Computed values

* calcium tellurate (CaTeO$_{4}$) (Pbcn): DFT (r2SCAN) mass per unit volume 4.63 g cm⁻³, energy relative to competing phases -49 meV per atom, cohesive energy 4.58 eV atom⁻¹
* Co$_{2}$Ni$_{2}$Zn (I4/mmm): DFT (r2SCAN) mass per unit volume 9.03 g cm⁻³, energy relative to competing phases 38 meV per atom, cohesive energy 4.12 eV atom⁻¹, density of states at the Fermi level 0.57 per eV per atom
* ZnCoS$_{2}$ (I-42d): DFT (r2SCAN) mass per unit volume 4.15 g cm⁻³, energy relative to competing phases 15 meV per atom, cohesive energy 3.76 eV atom⁻¹
* Ba$_{27}$O$_{26}$Te (Fm-3m): PBE0 mass per unit volume 5.96 g cm⁻³, energy relative to competing phases 64 meV per atom
* Co$_{3}$O$_{2}$(CO$_{3}$) (Amm2): r²SCAN+rVV10 mass per unit volume 4.20 g cm⁻³, energy relative to competing phases 298 meV per atom, cohesive energy 5.16 eV atom⁻¹
* Ba2Sc8ZrPd8Sb9S2 (I-4m2): DFT (PBEsol) mass per unit volume 6.73 g cm⁻³, energy relative to competing phases 50 meV per atom, density of states at the Fermi level 0.18 per eV per atom
* K$_{4}$PtIn$_{2}$ (P-3m1): r²SCAN+rVV10 mass per unit volume 2.84 g cm⁻³, energy relative to competing phases 52 meV per atom, cohesive energy 2.36 eV atom⁻¹, density of states at the Fermi level 0.58 per eV per atom
* Na$_{2}$ZnSiSe$_{3}$S (P1): r²SCAN+rVV10 mass per unit volume 3.60 g cm⁻³, energy relative to competing phases 23 meV per atom, cohesive energy 3.48 eV atom⁻¹